First-principles data

With r2SCAN+rVV10, we obtain for Pd8PtFeMn2 (space group Cm, No. 8) (remark: doubtful: it includes the strain energy of another functional's geometry) a formation enthalpy of -0.33 eV per atom. Calculations on Sr2Si3 (space group Cmcm) with DFT-PBEsol yield a mean atomic volume of 23.8 A^3/atom. With MACE-MPA-0 (machine-learned potential), we obtain for AlScO3 (010) (space group P2_1/m, No. 11) (slab thickness = 11.3 Å) a surface energy γ of 1.46 J/m2. Calculations on a Sc dopant on a Ta site in Mo2TaTi (space group P4/mmm, No. 123) (on 1 of 8 sublattice sites) with MS-PBEl yield a DOS near E_F (about ±0.4 eV) of 1.259 states/eV per atom. Calculations on In2Zn5Te8 (space group I-4m2, No. 119) with PET-OMAD-S+D3(BJ) (machine-learned potential) yield a formation enthalpy of -0.28 eV per atom. Calculations on a Ga dopant on a Zn site (site 5 of 5) in ordered Mg0.375Zn0.625S0.625Te0.375 (space group P3m1, No. 156) (on 1 of 15 sublattice sites) with r2SCAN+D4 yield an energy of substitution of 1.30 eV. With hybrid DFT (HSE06), we obtain for an In dopant on a Zn site in ZnCaSrPAs (space group Cmc2_1, No. 36) (on 1 of 6 sublattice sites) a theoretical largest gap near E_F of 1.245 eV and a theoretical E_LUMO − E_HOMO of 0.000 eV. With DFT (r2SCAN), we obtain for SnHfSe2Te2 (100) (space group C2/m, No. 12) (slab thickness = 6.2 Å) a DOS near E_F (about ±0.2 eV) of 0.224 states/eV per atom.